Computed values

Within r2SCAN+rVV10, the (100) surface of LaCrSe3 (space group Pnma) is found to have a specific surface energy of 0.88 J/m2.
Within r2SCAN, hexagonal LaPd2Ga3 (space group P6/mmm, no. 191) is found to have a compression modulus of 113 GPa.
Within HSE06, orthorhombic CaRh2O4 (space group Pnma, no. 62) is found to have a calculated smallest direct gap of 2.77 eV and a calculated band-gap energy (incl. SOC) of 2.76 eV.
tetragonal Mg8Ga (space group I4/mmm, no. 139) was studied in r2SCAN, with independent particles, where its film extinction coefficient at 365 nm equals 3.37 and its 365 nm refractive index (RI) of the film equals 0.35.
Within Eliashberg theory (on r2SCAN's linear response, with PBEsol's spin-orbit correction), tetragonal SrPd4Sb2 (space group P4_2/mnm, no. 136) is found to have a Sommerfeld coefficient γ (r2SCAN, SOC-corrected where applicable) of 10.12 mJ/(mol K²), a r2SCAN superconducting critical temperature from the anisotropic Eliashberg equations with any spin–orbit coupling (SOC) correction applied of 0.1 K, an electron-phonon coupling strength of 0.37, an isotropic Eliashberg T_c of 0.0 K, a r2SCAN λ⟨ω²⟩ with spin-orbit correction where applied of 55 meV² and a logarithmic moment ω_log of the Eliashberg spectral function at the r2SCAN level, after any spin-orbit correction of 10.3 meV.
Within r2SCAN, hexagonal Tb2NiSi3 (space group P6/mmm, no. 191) (remark: 4f moments left out) is found to have a magnetic moment per atom of 0.00 μB/atom.
Within r2SCAN+rVV10, Pb3SnTe4 (space group Pm-3m) is found to have an atomic volume of 33.6 Å³/atom.
delta-tungsten mononitride (wavelength: 532, thickness: 10) was studied in PBEsol, where its lowest plasma energy ħω_p over all polarisations equals 8.29 eV, its intermediate-to-maximum principal plasma frequency ratio equals 0.93, its R(532 nm) equals 52 %, its −ε_1/ε_2 at 532 nm equals 0.36, its L* equals 80 and its CIELAB red–green component equals 8.
Within a fit to the RPA's screening (on r2SCAN's bands), CuSbS3 (space group R-3) is found to have an inverse range of the dielectric screening of 1.26 Å⁻¹.
Within r2SCAN+rVV10, chernovite-(Y) (yttrium orthoarsenate) is found to have a formation enthalpy of -2.67 eV atom⁻¹.
lonsdaleite elemental silicon was studied in time-dependent r2SCAN, where its main EELS peak energy (TDDFT) equals 17.0 eV.
Within r2SCAN, hexagonal BaRh2Zn3 (space group P6/mmm, no. 191) is found to have a formation enthalpy of -0.39 eV atom⁻¹.